DFT results

Pd3Se4 [C2/m, #12]; r2SCAN; single-crystal elastic constant C44: 31.8 GPa; single-crystal elastic constant C55: 29.0 GPa; single-crystal elastic constant C66: 15.1 GPa; single-crystal elastic constant C15: -6.2 GPa; single-crystal elastic constant C25: 3.6 GPa; single-crystal elastic constant C35: 7.0 GPa
Pd7SnSb2 [I4/mmm, #139], 119Sn Mössbauer spectrum; r2SCAN; tin isomer shift referenced to SnO2 or CaSnO3: 1.60 mm/s; quadrupolar splitting for Sn: 0.18 mm/s; principal component of the electric field gradient at the tin site: -2.21 ×10²¹ V/m²; (Vxx − Vyy)/Vzz at the Sn site: 0.00
NbNi3Au2 [Cmmm, #65]; r2SCAN; interband part of Im ε(ω) at a photon energy of 3 eV: 21; interband part of Im ε(ω) at a photon energy of 5 eV: 7.0
Ni2PdF8 [C2/m, #12]; HSE06; largest absolute integrated magnetization in any Ni atomic sphere: 1.74 μ_B
TlCrS2 [P21/m]; r2SCAN; magnetic moment: 0.00 μB per atom; vs experimental value: TlCrS2 (phase not stated): saturation moment per atom = 0.497 μB (powder, 3 K)
Nb2NiCu [P4/mmm, #123]; r2SCAN (remark: metallic, and in good metals electrons carry most of the heat); B/G ratio: 3.86; compressional wave velocity: 5.35 km/s; vt: 2.35 km/s; vm: 2.65 km/s; θD: 324 K; lower limit of lattice thermal conductivity: 0.94 W/(m K)
Pa2NiC2 [I4/mmm]; r2SCAN; Bader partial charge averaged over Pa sites: 1.93 e; Bader partial charge averaged over Ni sites: -0.40 e; Bader partial charge averaged over C sites: -1.73 e
LiTlPuCl5 [C2/c, #15]; r²SCAN+U; volume magnetization μ0M: 0.24 T
La2Mo2N5 [P4/mmm, #123]; r2SCAN; principal component of the electric field gradient at the molybdenum site: 14.3 ×10²¹ V/m²; (Vxx − Vyy)/Vzz at the Mo site: 0.00; modulus of the molybdenum nuclear quadrupole coupling e²Qq/h: 7.59 MHz; highest ν_NQR(Mo): 2.28 MHz
C16H15BrN2O [P-1, #2]; r²SCAN with spin–orbit coupling; spin splitting of the valence band: 0.00 meV; valence-band spin-splitting constant: 0.00 eV Å; spin splitting of the conduction band: 0.00 meV; spin-splitting parameter α of the conduction band: 0.00 eV Å
Ba2AgCuS2F2 [P-4m2, #115]; r2SCAN; electron occupation of the 4d subshell per silver atom: 9.8; Ag 4d-band center vs. VBM (occupied states): -3.91 eV; electron occupation of the 5p subshell per barium atom: 5.9; Ba 5p-band center vs. VBM (occupied states): -12.57 eV; electron occupation of the 3d subshell per copper atom: 9.9; Cu 3d-band center vs. VBM (occupied states): -1.33 eV
BaCa2Sb2 [P-3m1, #164]; r²SCAN+rVV10; conduction-band density-of-states effective mass: 1.3 m_0; effective density of states in the conduction band at 300 K: 3.9e+19 cm^-3; splitting between the lowest and second-lowest conduction bands: 1.05 eV; hole effective mass: 0.91 m_0; hole DOS effective mass: 1.2 m_0; effective valence band density of states (300 K): 3.4e+19 cm^-3